Calculated properties

| crystal | space group | theory | compression modulus [GPa] |
|---|---|---|---|
| LaPtGeSi | Cmcm, orthorhombic | r2SCAN | 114 |
| BiMgO2F | P4mm, tetragonal | r2SCAN | 65 |
| Sc8MgIr2 | C2/m, monoclinic | r2SCAN | 65 |
| BaSn2O2(OH)2 | P2_1/m, monoclinic | r2SCAN+rVV10 | 33 |
| BaLaSb2Se6 | P2_1/c, monoclinic | r2SCAN+rVV10 | 37 |
| CaCoNiSi2 | I-4m2 | r2SCAN | 109 |
| Ti2Co3Ni3 | Pmmm, orthorhombic | r2SCAN | 199 |
| K2Zn3(SeO3)4 | C2/c, monoclinic | r2SCAN | 31 |
| BaVTeO6 | P-31c, trigonal | r2SCAN | 98 |
| TaNi6Zn | P-6m2, hexagonal | r2SCAN | 219 |
| Ti5Sn3 | P6_3/mcm, hexagonal | r2SCAN | 114 |
| Ba2Ag2Zn15 | R-3m, rhombohedral | r2SCAN | 64 |
| La3Ag4In2 | C2/m, monoclinic | r2SCAN | 59 |
| Pd4AgAl | P4/mmm | r2SCAN | 160 |
| Sr2Cu5Zn5 | Pmmm, orthorhombic | r2SCAN | 78 |
| Ga5P3Te2S | Pmm2, orthorhombic | r2SCAN | 60 |
| C18H12AuS12 | P-1, triclinic | r2SCAN+rVV10 | 19 |
| Bi2CoRhO6 | P2_1/c, monoclinic | r2SCAN+U | 117 |
| Nb4InSnC2 | P-6m2, hexagonal | r2SCAN | 170 |
| ScCrN2 | R-3m | r2SCAN | 238 |
| Heusler Co2HfSn | Fm-3m, cubic | r2SCAN | 171 |
| NiPdZn4 | C2/m, monoclinic | r2SCAN | 140 |
| TbFe4P12 | Im-3 | r2SCAN | 167 |
| Hf2Ni2Pt | P4/mbm, tetragonal | r2SCAN | 190 |
| La6TeSe2S3 | C2/m, monoclinic | r2SCAN+rVV10 | 77 |
| LaGeF | Cmcm, orthorhombic | r2SCAN | 88 |
| stannite-type Cu2MnGeSe4 | - | r2SCAN | 65 |
| VCuGaAl | Pmmm | r2SCAN | 149 |
| La2TeI2 | R-3m, rhombohedral | r2SCAN+rVV10 | 22 |
| V4GeC2P | P-6m2, hexagonal | r2SCAN | 213 |
| LaAuIn | Imm2, orthorhombic | r2SCAN | 72 |
| Y6Te3SeS2 | C2/m, monoclinic | r2SCAN+rVV10 | 79 |